Computed values

crystal & space group & case & method & remark & result \\
\hline
InLa$_2$Zn$_2$ & P4/mbm & - & DFT-r2SCAN & - & magnetic moment 0.1 μ_B/atom \\
Al$_5$Ir$_6$Zr & Cmmm & - & DFT-r2SCAN & - & Zr 4d PDOS at E$_F$ (states/eV/Zr atom) 0.21; Ir 5d PDOS at E$_F$ (states/eV/Ir atom) 0.28; Al 3p PDOS at E$_F$ (states/eV/Al atom) 0.10 \\
Cd$_2$Cs$_3$Pb$_2$Rb & Pm & - & DFT-r2SCAN & - & V$_{zz}$ at the Rb nucleus -1.67 ×10²¹ V/m²; Rb-site field-gradient asymmetry parameter 0.63; Rb NQCC (absolute value) 5.39 MHz; highest-frequency Rb NQR line 2.87 MHz; V$_{zz}$ at the Cd nucleus -22.6 ×10²¹ V/m²; Cd-site field-gradient asymmetry parameter 0.31 \\
MnSi$_3$V$_4$ & I4/mcm & - & DFT-r2SCAN & metallic, and in good metals electrons carry most of the heat & Pugh's ratio B/G 1.51; longitudinal sound velocity 7.94 km/s; transverse sound velocity 4.71 km/s; v$_m$ 5.21 km/s; T$_D$ 666 K; lower limit of lattice thermal conductivity 1.8 W/m-K \\
Rh$_4$SbSn$_3$ & Pm & recoil-free γ-ray resonance absorption by antimony-121 & DFT-r2SCAN & - & Sb IS vs. InSb 1.37 mm/s; antimony nuclear quadrupole coupling e²Qq -3.57 mm/s; V$_{zz}$ at the Sb nucleus 8.14 ×10²¹ V/m²; Sb-site field-gradient asymmetry parameter 0.90 \\
Li3Sc2PuSe6 & C2/m & - & DFT-r2SCAN & - & magnetic moment 0.0 μ_B/atom \\
CaRhIn6 & P4/mmm & - & DFT-r2SCAN & - & CIE 1976 lightness 83; redness (a*) -1; b* -1; C* value in CIELAB color space 1 \\
La4MgMo2O12 & P-1 & - & r2SCAN+U & - & Pugh's ratio B/G 2.01; longitudinal sound velocity 5.37 km/s; transverse sound velocity 2.94 km/s; v$_m$ 3.27 km/s; T$_D$ 408 K; lower limit of lattice thermal conductivity 1.1 W/m-K \\